face-centered cubic Zr, Bᵢ⁰, supercell of 27 atoms
functional: hybrid DFT (HSE06)
electronic density of states near the Fermi level (within about 0.4 eV): 1.075 states/eV per atom

intermetallic MgLa₁₂In₃ (P4/mmm), Va_La⁰ (site 4 of 5), supercell of 32 atoms
functional: DFT (r2SCAN)
electronic density of states near the Fermi level (within about 0.4 eV): 1.239 states/eV per atom

β-MgAgSb (P4/nmm)
functional: OFR2
electronic density of states near the Fermi level (within about 0.4 eV): 0.160 states/eV per atom

Mn3Co4Si (I4/mmm), As substituting for Si, 1 in 4
functional: DFT-LDA
electronic density of states near the Fermi level (within about 0.4 eV): 0.717 states/eV per atom
spin polarization ratio near the Fermi energy: 56.64 %
total spin magnetic moment of the cell: 52.77 μB
highest spin moment of any atom: 2.869 μB

intermetallic Fe₂ZnAl (P4/mmm)
functional: DFT (PBEsol)
electronic density of states near the Fermi level (within about 0.4 eV): 0.736 states/eV per atom
spin polarization ratio near the Fermi energy: -55.74 %
highest spin moment of any atom: 2.080 μB

TaPt4Se7Te3 (P3m1)
functional: rev-vdW-DF2
electronic density of states near the Fermi level (within about 0.4 eV): 0.391 states/eV per atom

Pt₃Pd₃Ge₂Si (P-6)
functional: DFT (PBEsol)
electronic density of states near the Fermi level (within about 0.4 eV): 0.215 states/eV per atom
isotropic shear modulus μ (Hill approximation): 48.33 GPa
aggregate Young's modulus Y (VRH): 134.2 GPa
elastic stiffness constant C11: 265.8 GPa
elastic stiffness constant C12: 184.2 GPa
elastic stiffness constant C13: 181.9 GPa

intermetallic Co₃CuAl₃ (R3m), Hg_Al (next to 6 Al and 6 Co), doped with 16.7% mercury
functional: DFT (PBEsol)
electronic density of states near the Fermi level (within about 0.4 eV): 0.788 states/eV per atom
highest spin moment of any atom: 1.736 μB

YMnVSi2 (I-4m2), neutral Si-on-Mn antisite, 25-atom cell
functional: r2SCAN+rVV10
remark: doubtful
electronic density of states near the Fermi level (within about 0.4 eV): 0.443 states/eV per atom
spin polarization ratio near the Fermi energy: -11.76 %
total spin magnetic moment of the cell: 2.898 μB
highest spin moment of any atom: 3.182 μB

PdNiGe (palladium nickel germanide) (P4/nmm)
functional: WC
electronic density of states near the Fermi level (within about 0.4 eV): 0.231 states/eV per atom

Ti₄C₂AsP (P-6m2), C_As⁰, supercell of 32 atoms
functional: r2SCAN+D3(BJ)
electronic density of states near the Fermi level (within about 0.4 eV): 0.506 states/eV per atom

C15 NbCo₂, As_Co, 1 out of 16
functional: hybrid DFT (HSE06)
electronic density of states near the Fermi level (within about 0.4 eV): 0.708 states/eV per atom

intermetallic MoCr₄Ir (F-43m), Va_Mo⁰, supercell of 24 atoms
functional: DFT (r2SCAN)
electronic density of states near the Fermi level (within about 0.4 eV): 0.977 states/eV per atom

Ni2ZnAl2 (P4/mbm)
functional: DFT (PBEsol)
electronic density of states near the Fermi level (within about 0.4 eV): 0.255 states/eV per atom
isotropic shear modulus μ (Hill approximation): 71.52 GPa
aggregate Young's modulus Y (VRH): 184.0 GPa
elastic stiffness constant C11: 234.4 GPa
elastic stiffness constant C12: 96.43 GPa
elastic stiffness constant C13: 112.6 GPa

Si₄C₃Ge (Amm2), Sb_Ge, 1 out of 4
functional: MS2
electronic density of states near the Fermi level (within about 0.4 eV): 0.091 states/eV per atom

Pt3Al (I4/mcm), Ga substituting for Al, 1 in 8
functional: optB88-vdW
electronic density of states near the Fermi level (within about 0.4 eV): 0.510 states/eV per atom

intermetallic YPdAuIn (F-43m), Au_Pd⁰, supercell of 32 atoms
functional: r2SCAN+SOC
electronic density of states near the Fermi level (within about 0.4 eV): 0.455 states/eV per atom

Cu3BiTe4 (Fmm2)
functional: mBEEF
electronic density of states near the Fermi level (within about 0.4 eV): 0.521 states/eV per atom

intermetallic CaLa₂Pt₂ (P4/mbm), Va_La⁰, supercell of 30 atoms
functional: r2SCAN+SOC
electronic density of states near the Fermi level (within about 0.4 eV): 0.697 states/eV per atom

intermetallic Ba₂IrRh₃Ga₁₀ (Cm)
functional: hybrid DFT (HSE06)
electronic density of states near the Fermi level (within about 0.4 eV): 0.370 states/eV per atom
energy relative to the composition-weighted average of BaIr₂Ga₅ and BaRh₂Ga₅ in their Immm forms: -0.090 meV/atom

La₃RhO₇ (lanthanum rhodium oxide) (Cmcm)
functional: DFT-LDA
electronic density of states near the Fermi level (within about 0.4 eV): 0.463 states/eV per atom
spin polarization ratio near the Fermi energy: -34.09 %
highest spin moment of any atom: 0.953 μB

intermetallic BaMnAl₃ (Pm-3m)
functional: hybrid DFT (HSE06)
remark: doubtful
electronic density of states near the Fermi level (within about 0.4 eV): 0.272 states/eV per atom

intermetallic Mg₄Pd₃ (R-3), Li_Pd, 1 out of 12
functional: r2SCAN+rVV10+SOC
remark: doubtful
electronic density of states near the Fermi level (within about 0.4 eV): 0.363 states/eV per atom

ordered Hf₀.₂₅Zr₀.₂₅Ti₀.₅Si₂ (Pm)
functional: optB88-vdW
electronic density of states near the Fermi level (within about 0.4 eV): 0.284 states/eV per atom